{"formula": "tetragonal CrW8", "sg": "I4/mmm", "xc": "PET-OMat-S (machine-learned potential)", "shear modulus (VRH average) [GPa]": 134.3, "VRH Young's modulus [GPa]": 348.2, "stiffness matrix element C11 [GPa]": 472.2, "stiffness matrix element C12 [GPa]": 191.9, "stiffness matrix element C13 [GPa]": 191.1, "stiffness matrix element C33 [GPa]": 473.6}
{"formula": "trigonal V2Mo2S5Te3", "sg": "P3m1", "case": "Bi on the Te site (Bi(Te)) (site 1 of 3), 1 out of 9", "xc": "HSE06", "electronic density of states near the Fermi level (within about 0.4 eV) [states/eV per atom]": 0.181, "spin polarisation near the Fermi level [%]": 17.30, "M_tot per cell [μB]": 6.482, "highest spin magnetic moment among all atomic sites [μB]": 1.272}
{"formula": "La3Ta2N6", "sg": "I4/mmm", "case": "(101) surface, 11.9 Å film", "xc": "r²SCAN", "average nearest-neighbor distance [Å]": 2.122, "extent of the slab's atomic coordinates along the surface normal [Å]": 11.48, "min. internuclear distance [Å]": 1.896}
{"formula": "rhombohedral Al3Ga3B2P8", "sg": "R3m", "case": "Se on the P site (Se(P)) (site 1 of 8), 1 out of 24", "xc": "PBEsol", "substitution energy E_sub [eV]": 0.39}
{"formula": "Hg3S2F2", "sg": "I213", "case": "neutral F interstitial, 28-atom cell, from the pure elements", "xc": "AM05", "ΔEf [eV]": -0.29}
{"formula": "trigonal WTaSSe3", "sg": "P3m1", "case": "Sc on the W site (Sc(W)) (next to 6 Se), 1 out of 6", "xc": "rVV10", "substitution energy E_sub [eV]": -0.98}
{"formula": "rhombohedral Pt3Li4Si", "sg": "R32", "case": "Sn on the Si site (Sn(Si)), 1 out of 4", "xc": "r²SCAN", "electronic density of states near the Fermi level (within about 0.4 eV) [states/eV per atom]": 0.253}
{"formula": "tetragonal americium(III) oxybromide", "sg": "P4/nmm", "xc": "PBEsol", "remark": "doubtful", "electronic density of states near the Fermi level (within about 0.4 eV) [states/eV per atom]": 1.425, "spin polarisation near the Fermi level [%]": 100}
{"formula": "hexagonal CoNbGe", "sg": "P63mc", "case": "(11-20)-oriented surface, 8.0-Å-thick slab", "xc": "r²SCAN", "average nearest-neighbor distance [Å]": 2.359, "extent of the slab's atomic coordinates along the surface normal [Å]": 6.319, "min. internuclear distance [Å]": 2.295}
{"formula": "hexagonal InCa3N3", "sg": "P63/m", "case": "(0001)-oriented surface, 7.5-Å-thick slab", "xc": "r2SCAN+SOC", "calculated band gap Eg [eV]": 1.21}
{"formula": "rhombohedral Pd4Yb3", "sg": "R-3", "xc": "r2SCAN+rVV10", "electronic density of states near the Fermi level (within about 0.4 eV) [states/eV per atom]": 6.924}
{"formula": "V3C", "sg": "Pnma", "xc": "PBEsol", "lowest ω_opt(Γ) (< 0 if imaginary) [cm-1]": 145.1}
{"formula": "In5AgLa6", "case": "(010) thin film, ~8 Å slab cut parallel to the {110} planes of the cubic parent structure", "xc": "WC", "electron work function [eV]": 2.97}
{"formula": "orthorhombic SrBa3", "sg": "Cmcm", "case": "(001)-oriented surface, 10.3-Å-thick slab", "xc": "r2SCAN+SOC", "electron work function [eV]": 2.43}
{"formula": "Pt2AuTe3", "sg": "P-3m1", "xc": "WC", "electronic density of states near the Fermi level (within about 0.4 eV) [states/eV per atom]": 0.387}
{"formula": "monoclinic Y3CeS6", "sg": "P21/m", "case": "(010)-oriented surface, 3.9-Å-thick slab", "xc": "PBEsol+SOC", "electronic density of states near the Fermi level (within about 0.2 eV) [states/eV per atom]": 0.824, "highest spin magnetic moment among all atomic sites [μB]": 0.846, "magnitude of the largest atomic orbital magnetic moment [μB]": 0.841}